HfO2(-111) (monoclinic, clean surface), Cl atom (in Cl5W; bonded to W, and to Hf of the surface; one of 2 alike) of reacted WCl6 (split into Cl5W (on Hf and O) and Cl (on Hf)), coverage 0.76 per nm²
functional: r²SCAN ΔSCF on r²SCAN+rVV10 geometries
remark: its lab check passed, but had no case like this; other products may be lower
Cl 2p3/2 core ionization energy (relative to the vacuum level of the surface with no adsorbate, calibrated using one experimental peak): 204.10 eV

clean Mo(110), Cl atom (in Cl2W; bonded to W) of reacted WCl6 (split into Cl2W (on Mo) and 4 × Cl (on Mo)), coverage 0.89 per nm²
functional: PBEsol ΔSCF on r²SCAN+rVV10 geometries
remark: its lab check passed, but had no case like this; other products may be lower
Cl 2p3/2 BE (vs. E_F, one-point calibration to experiment): 198.47 eV

hydroxylated wurtzite ZnO(10-10), with 3.0 terminal OH, 3.0 bridging OH and 3.0 H2O per nm², Cl atom (in Cl3Zr; bonded to Zr; accepting an H bond from O; one of 3 alike) of the adsorbed product of the step O-H* + ZrCl4 → O-ZrCl3* + HCl, coverage 0.75 per nm²
functional: r²SCAN ΔSCF on r²SCAN+rVV10 geometries
remark: its lab check passed, but had no case like this; the product may have lower forms
Cl 2p3/2 core ionization energy (relative to the vacuum level of the surface with no adsorbate, calibrated using one experimental peak): 203.01 eV